Compound  Symmetry  Case  Theory  Remark  Result
Ca2Al2Se5  P-3m1  Zn substituting for Al, 1 in 8  LDA  doubtful: the moment doesn't fit the electron count, so bands are partly filled on this k-mesh  total spin magnetic moment of the cell 0.555 μB; largest atomic spin magnetic moment 0.162 μB
Y6GaBi2  P-62m  neutral Ga interstitial, 27-atom cell, from the pure elements  BEEF-vdW  doubtful: it includes the strain energy of another functional's geometry  formation energy E_f -0.2 eV
(101)-oriented tetragonal Ru₂CoAl₃ surface  P4/mmm, No. 123  8.4 Å film  PBEsol  -  surface energy 2.8 J/m²
cubic BaSrZrTaO₆  F4̄3m, No. 216  -  MACE-MPA-0 (machine-learned potential)  -  incompressibility 152 GPa
monoclinic In₂B₅N₇  Cm, No. 8  cadmium substitutional on indium (Cd_In) (site 2 of 2), 16.7% Cd  TASK  -  calculated energy gap between occupied and unoccupied states 0.000 eV
(001)-oriented orthorhombic EuIrSn₂ surface  Cmcm, No. 63  3.7 Å film  r2SCAN  -  electronic density of states near the Fermi level (within about 0.2 eV) 0.872 states/eV per atom; near-EF spin polarization 22.23 %; largest atomic spin magnetic moment 6.876 μB
tetragonal CaY₃Ag₄  P4/mmm, No. 123  neutral carbon in an interstitial position (Cᵢ), 32-atom cell  r2SCAN  -  largest displacement of a host atom 0.361 Å
CdSe  -  (10-10) film, about 11 Å thick, with Te for the outermost Se  LDA  -  electron affinity (EA) 4.5 eV